When ZrIrSi(100) in Pnma (9.8-Å-thick slab) is calculated with DFT (PBEsol), the electronic DOS in a window of about ±0.2 eV centered on the Fermi energy is 0.603 states/eV per atom.

We ran hybrid DFT (HSE06) on Sc5AsTe5(100) in C2/m (6.0-Å-thick slab) and found that its electronic DOS in a window of about ±0.2 eV centered on the Fermi energy is 0.349 states/eV per atom.

We ran DFT (PBEsol) on Mg2Au3Bi(110) in P4/mmm (7.1-Å-thick slab) (remark: doubtful) and found that its electronic DOS in a window of about ±0.2 eV centered on the Fermi energy is 0.389 states/eV per atom.

When Au2InSn(100) in Pmmn (6.4-Å-thick slab) is calculated with DFT (r2SCAN) (remark: doubtful), the electronic DOS in a window of about ±0.2 eV centered on the Fermi energy is 0.469 states/eV per atom.

We ran rVV10+SOC on a thin film exposing the (0001) face of CoCu4 (film thickness ~10 Å, {111}-oriented with respect to the parent cubic axes, Ru in place of the outermost Cu) and found that its electronic DOS in a window of about ±0.2 eV centered on the Fermi energy is 1.173 states/eV per atom, its maximum atom-resolved spin moment is 1.615 μB and its magnitude of the largest atomic orbital magnetic moment is 0.065 μB.

When AgCu in P4/mmm is calculated with mBEEF, the electronic DOS in a window of about ±0.2 eV centered on the Fermi energy is 0.273 states/eV per atom.

We ran DFT (PBEsol) on CrB-type titanium monoboride(100) (8.1-Å-thick slab) and found that its electronic DOS in a window of about ±0.2 eV centered on the Fermi energy is 0.587 states/eV per atom.

We ran DFT (PBEsol) on Sc2CoSi2(010) in C2/m (5.9-Å-thick slab) and found that its electronic DOS in a window of about ±0.2 eV centered on the Fermi energy is 0.967 states/eV per atom.

We ran hybrid DFT (HSE06) on Ag2Cu5(11-20) in R-3m (4.0-Å-thick slab) (remark: doubtful) and found that its electronic DOS in a window of about ±0.2 eV centered on the Fermi energy is 0.192 states/eV per atom.

We ran r²SCAN+SOC on the (100) surface of TiRhSi in Pnma (9.3 Å film) and found that its electronic DOS in a window of about ±0.2 eV centered on the Fermi energy is 0.622 states/eV per atom.

We ran r²SCAN+rVV10 on L12 ScRh3(311) (5.8-Å-thick slab) and found that its electronic DOS in a window of about ±0.2 eV centered on the Fermi energy is 1.071 states/eV per atom.

We ran DFT (PBEsol) on MnAlSi in P4/nmm and found that its electronic DOS in a window of about ±0.2 eV centered on the Fermi energy is 0.527 states/eV per atom, its spin polarization near the Fermi level is -56.44 %, its modulus of rigidity (Hill average) is 70.66 GPa, its polycrystalline Young's modulus (Hill) is 183.4 GPa, its C11 is 221.3 GPa and its C12 is 123.2 GPa.

When RhGaSb in F-43m is calculated with DFT (r2SCAN), the electronic DOS in a window of about ±0.2 eV centered on the Fermi energy is 0.381 states/eV per atom and the mean Fermi velocity ⟨vF⟩ is 7.979 10⁵ m/s.

When Ti2NbRu6Al3(10-10) in P-3m1 (3.7-Å-thick slab) is calculated with DFT (PBEsol), the electronic DOS in a window of about ±0.2 eV centered on the Fermi energy is 1.012 states/eV per atom.

When HfMoN2(010) in Pnma (6.0-Å-thick slab) is calculated with DFT (r2SCAN), the electronic DOS in a window of about ±0.2 eV centered on the Fermi energy is 0.392 states/eV per atom.

When HfMoSi4(110) in P4/mmm (6.8-Å-thick slab) is calculated with DFT (PBEsol), the electronic DOS in a window of about ±0.2 eV centered on the Fermi energy is 0.656 states/eV per atom.

We ran r²SCAN+rVV10 on the (010) surface of Hf2NiSi2 in C2/m (5.8 Å film) and found that its electronic DOS in a window of about ±0.2 eV centered on the Fermi energy is 0.754 states/eV per atom.

We ran SG4 on Y4SiGeS2(100) in I-4m2 (11.3-Å-thick slab) and found that its electronic DOS in a window of about ±0.2 eV centered on the Fermi energy is 0.237 states/eV per atom.

When Zr2Ag4Zn3(001) in Fmmm (20.1-Å-thick slab) is calculated with DFT (r2SCAN), the electronic DOS in a window of about ±0.2 eV centered on the Fermi energy is 0.538 states/eV per atom.

When a (10-11) film of Zn4Al (about 10 Å thick ({733} on the underlying cubic axes), with Cd for the outermost Zn) is calculated with DFT (PBEsol), the electronic DOS in a window of about ±0.2 eV centered on the Fermi energy is 0.278 states/eV per atom.

We ran rVV10+SOC on the (001) surface of NbAu2 in I4/mmm (6.0 Å film) (remark: doubtful) and found that its electronic DOS in a window of about ±0.2 eV centered on the Fermi energy is 1.176 states/eV per atom.

When a thin film exposing the (10-10) face of MgY3N (~8 Å thick ({211} of the parent cubic lattice)) is calculated with DFT (r2SCAN), the electronic DOS in a window of about ±0.2 eV centered on the Fermi energy is 0.838 states/eV per atom.

When HfB (hafnium monoboride) in Cmcm is calculated with hybrid DFT (HSE06), the electronic DOS in a window of about ±0.2 eV centered on the Fermi energy is 0.321 states/eV per atom and the mean Fermi velocity ⟨vF⟩ is 6.564 10⁵ m/s.

We ran hybrid DFT (HSE06) on the (101) surface of RhPt2 in I41/amd (7.6 Å film) and found that its electronic DOS in a window of about ±0.2 eV centered on the Fermi energy is 1.046 states/eV per atom.

We ran r²SCAN+SOC on SrZn2Al5(010) in Immm (14.6-Å-thick slab) and found that its electronic DOS in a window of about ±0.2 eV centered on the Fermi energy is 0.352 states/eV per atom.

When HfAuAl(11-20) in P-6m2 (6.6-Å-thick slab) is calculated with DFT (PBEsol), the electronic DOS in a window of about ±0.2 eV centered on the Fermi energy is 0.817 states/eV per atom.

When MgCoB in P4/nmm is calculated with MS0, the electronic DOS in a window of about ±0.2 eV centered on the Fermi energy is 0.223 states/eV per atom.

We ran DFT (LDA) on Nb2IrSi2(100) in P4/mbm (12.2-Å-thick slab) and found that its electronic DOS in a window of about ±0.2 eV centered on the Fermi energy is 0.700 states/eV per atom.

When SrAuZn2Sn(100) in I4mm (4.4-Å-thick slab) is calculated with DFT (PBEsol), the electronic DOS in a window of about ±0.2 eV centered on the Fermi energy is 0.430 states/eV per atom.

When Ba2ZnIn in Fm-3m is calculated with TASK, the electronic DOS in a window of about ±0.2 eV centered on the Fermi energy is 0.779 states/eV per atom and the mean Fermi velocity ⟨vF⟩ is 4.791 10⁵ m/s.

We ran LDA+U+SOC on GdCd2(11-20) in P6/mmm (4.9-Å-thick slab) and found that its electronic DOS in a window of about ±0.2 eV centered on the Fermi energy is 1.174 states/eV per atom, its maximum atom-resolved spin moment is 7.038 μB and its magnitude of the largest atomic orbital magnetic moment is 0.005 μB.

We ran DFT (PBEsol) on Rh4CoGa5(110) in P4/mmm (4.2-Å-thick slab) and found that its electronic DOS in a window of about ±0.2 eV centered on the Fermi energy is 0.813 states/eV per atom, its spin polarization near the Fermi level is -27.40 % and its maximum atom-resolved spin moment is 1.081 μB.